Calculated properties

Ag9Sb8O24 (space group Pm)
functional: r²SCAN
heat of formation: -1.10 eV per atom

LiCuCdSiSe4 (space group I-4)
functional: r2SCAN+rVV10
heat of formation: -0.70 eV per atom

Ac2C2N (space group I4_1/amd)
functional: r2SCAN+rVV10
net magnetic moment μ: 0.00 μB per atom

(001) SrTeO3 surface (space group P2_1/c)
functional: band alignment in G0W0 (on r2SCAN's bands)
G0W0 ionization potential: 6.74 eV
electron affinity χ at the G_0W_0 level: 0.81 eV